Computed values

| Crystal | Symmetry | Case | Functional | Remark | Result |
|---|---|---|---|---|---|
| LiAgSn2Te2F2 | P-4m2 | - | PBEsol | - | min. optical phonon freq. at Γ (imag. as negative) -64.32 cm⁻¹ |
| GeIBr2 | C2/m, no. 12 | under an applied pressure of 1 GPa | r2SCAN+D3(BJ) | - | volume per atom 34.7 Å^3/atom |
| In2RuAlO6 | R-3, no. 148 | - | MACE-MPA-0 (machine-learned potential) | - | min. optical phonon freq. at Γ (imag. as negative) 101.2 cm⁻¹ |
| PdAgCuS4 | Imma, no. 74 | under an applied pressure of 6 GPa | PBEsol | - | volume per atom 17.0 Å^3/atom |
| MgMn2B2 | I4/mmm, no. 139 | - | HSE06 | doubtful: it relaxed to a cell whose proportions differ from the given one's by over 8% | incompressibility 80 GPa |
| KIrSe2 | R-3m | - | DD-r2SCANH | - | computed minimum vertical band gap 2.003 eV |
| Fe3Co4Sn2 | P-3m1 | - | PET-OMat-S (machine-learned potential) | - | volume per atom 13.2 Å^3/atom |
| Co3NiAl4 | P3m1 | - | PBEsol+SOC | - | net magnetic moment μ 0.48 Bohr magnetons per atom |
| WTiSi2 | Pmn2_1, no. 31 | - | r2SCAN | - | density of electronic states g(E) within roughly 0.2 eV on either side of the Fermi level 0.407 states/eV per atom |
| RbAuF6 | R-3 | - | PBEsol+D3(BJ) | - | E_f -1.52 eV per atom |
| V2Al | I4/mcm, no. 140 | - | HSE06 | doubtful | volume per atom 14.1 Å^3/atom |
| Pb4MgS3Se2 | I4mm | +1.5% shear strain between [100] and [001] | r2SCAN | doubtful: the cells may differ in a second way, such as a distortion that only some of them made, so their differences needn't come from the stated change | conduction-band effective mass 0.36 m₀ |